[HSE06 ΔSCF on r²SCAN geometries] amorphous 1:4:1 indium-gallium-zinc oxide, metal atom (of those within 4 Å) whose 1s level changes most at an O vacancy (charge +2) (remark: not checked against measurements; a learned potential made the glass; most sites include a lasting rearrangement of the glass): 1σ spread of the Ga 2p core-level binding-energy shift over 21 sites where that atom is Ga = 0.45 eV, 1σ spread of the Zn 2p core-level binding-energy shift over 8 sites where that atom is Zn = 0.42 eV
[r²SCAN ΔSCF] amorphous In-Ga-Zn oxide (In:Ga:Zn = 1:1:4), nearest metal to an H on metal at an O vacancy holding one H (charge -1; with two electrons trapped on metals) (remark: not checked against measurements; a learned potential made the glass; most sites may ionize in a larger cell; some sites include a lasting rearrangement of the glass; most sites are probably less stable than at charge +1): 1σ spread of the Ga 2p core-level binding-energy shift over 5 sites where that atom is Ga = 0.22 eV, 1σ spread of the Zn 2p core-level binding-energy shift over 16 sites where that atom is Zn = 0.26 eV